- pristine W(110), P atom (bonded to 4 W of the surface) of reacted PCl3 (split into P (on W) and 3 × Cl (on W)), adsorbate coverage of 0.88 per nm²: RPBE ΔSCF on r2SCAN+rVV10 geometries (remark: not checked against measurements; other products may be lower) work-function-corrected P 2p3/2 binding energy shift vs. P with 3 bonded Cl neighbours in PCl3 vapour (Φ of the adsorbate-free surface added) -6.69 eV
- a-Al2O3 functionalized with OH at 7.2 groups/nm², P atom (bonded to 3 O and C) of intact adsorbed BuPO3H2, adsorbate coverage of 0.45 per nm²: HSE06 ΔSCF on r2SCAN+rVV10 geometries (remark: not checked against measurements; one small patch, and a learned potential made the glass; the surface is metastable, as it has a lower form) core-level P 2p3/2 binding-energy shift (relative to P bonded to 3 O and C in gaseous BuPO3H2) -0.06 eV